First-principles data

Compound & Space group & Theory & Result \\
\hline
NaAg₂InF₆ & P2₁/c, monoclinic & HSE06 & computed band gap Eg 3.6 eV \\
CaBiO₂Cl & P2₁/m, monoclinic & r2SCAN & elastic stiffness C46 -16.3 GPa \\